Simulation summary

Mo₃ReS₅Se₃ [Pm]; DFT-r2SCAN (remark: doubtful: it includes the strain energy of another functional's geometry); heat of formation: -0.7 eV/atom
Ga₃AlO₆ [Cm]; DFT-PBEsol; heat of formation: -2.2 eV/atom
ZrGeSi2N4O2 [P1]; MACE-MPA-0 (machine-learned potential); heat of formation: -1.4 eV/atom
RuCoCuAl₃ [Amm2]; DFT-PBEsol (remark: doubtful: it includes the strain energy of another functional's geometry); heat of formation: -0.5 eV/atom
AlGaAs2 [Cm]; DFT-PBE (remark: doubtful: it includes the strain energy of another functional's geometry); heat of formation: -0.4 eV/atom
Mo₃Co₃Ge₂Si₂ [Pm]; DFT-PBEsol; heat of formation: -0.2 eV/atom
MgZnSSe [P3m1]; DFT-PBE; heat of formation: -1.1 eV/atom
Zr₂S₂SeTe [Pm]; PBE+D3(BJ); heat of formation: -1.4 eV/atom
WMoS₄ [Pm], two-dimensional (2D) nanosheet, 1-layer; optB88-vdW; heat of formation: -1.0 eV/atom
ScTi₃N₄ [Pm-3m]; rSCAN (remark: doubtful: it includes the strain energy of another functional's geometry); heat of formation: -2.0 eV/atom
TiP [P6₃/mmc]; DFT-PBEsol; heat of formation: -1.3 eV/atom; vs measured: formation enthalpy -283 kJ/mol (hexagonal, 298 K)
Sc₂GaN₃ [Cmc2₁]; DFT-r2SCAN; heat of formation: -1.5 eV/atom
SrHfSbBi [R3m]; DFT-PBEsol; heat of formation: -0.6 eV/atom
Ti₂TaNbCo₁₂ [I4/mmm]; RPBE; heat of formation: -0.2 eV/atom
AuTe₂I [Pmma]; PET-OMat-S (machine-learned potential); heat of formation: -0.2 eV/atom
PtPd₃Si₄ [Cmc2₁]; DFT-PBEsol; heat of formation: -0.6 eV/atom
PdPtGeSi [Pmn2₁]; DFT-PBE (remark: doubtful: it includes the strain energy of another functional's geometry); heat of formation: -0.5 eV/atom
SnP [I4mm]; DFT-PBEsol; heat of formation: -0.1 eV/atom
HfTa₂Nb₂C₅ [Cm]; PET-OMAD-S (machine-learned potential); heat of formation: -0.8 eV/atom
Sr3Sn2O7 [Cmcm]; MACE-MPA-0 (machine-learned potential); heat of formation: -2.5 eV/atom
WMo3S5Se3 [Pm]; SevenNet-l3i5 (machine-learned potential) (remark: doubtful: it includes the strain energy of another functional's geometry); heat of formation: -0.8 eV/atom
InGaS₂ [R3m]; DFT-PBEsol (remark: doubtful: it includes the strain energy of another functional's geometry); heat of formation: -0.6 eV/atom
Y4Ti3SnO14 [R-3m]; DFT-r2SCAN; heat of formation: -3.5 eV/atom
PdPb₄ [Ccce]; SevenNet-0 (machine-learned potential); heat of formation: -0.1 eV/atom